PBEsol run on RuAl (Pm-3m), step along [1-10] on the (110) surface, unreconstructed, one layer high, from the vicinal (5 5 -1) surface with terraces 14.9 Å wide, lowest-energy edge termination in PBEsol at midway chemical potentials, whose least coordinated atom is Al with 7 neighbours, with 0.5 more Al atoms per period than the crystal and its terraces would have, for the Ru atom with 9 neighbours within 3.09 Å finished: z − z_bulk (z along the outward normal of the vicinal surface) = -0.06 angstrom, average bond length change relative to bulk = -0.7 %, occupied d-band center relative to the Fermi level = -1.80 eV
PBEsol run on NiAl (Pm-3m), step along [011] on the Al-ended (100) surface, unreconstructed, one layer high, from the vicinal (6 -1 1) surface with terraces 12.2 Å wide, lowest-energy edge termination in PBEsol at midway chemical potentials, whose least coordinated atom is Al with 7 neighbours, with 1 fewer Al atom per period than the crystal and its terraces would have, for the Ni atom with 8 neighbours within 2.98 Å finished: z − z_bulk (z along the outward normal of the vicinal surface) = -0.17 angstrom, average bond length change relative to bulk = -4.2 %, occupied d-band center relative to the Fermi level = -1.89 eV
PBEsol run on TiN (Fm-3m, no. 225), [011] step on the (100) surface, vicinal (3 -1 1), terrace width = 4.5 Å, step height = 1 layer, unreconstructed, minimum-energy edge termination (PBEsol, midpoint μ), CN_min = 3 (N), N excess vs bulk + terraces = 0.5 atoms/period, site: Ti with CN = 5, r_cut = 2.53 Å finished: z − z_bulk (z along the outward normal of the vicinal surface) = -0.10 angstrom, average bond length change relative to bulk = -4.2 %, occupied d-band center relative to the Fermi level = -3.79 eV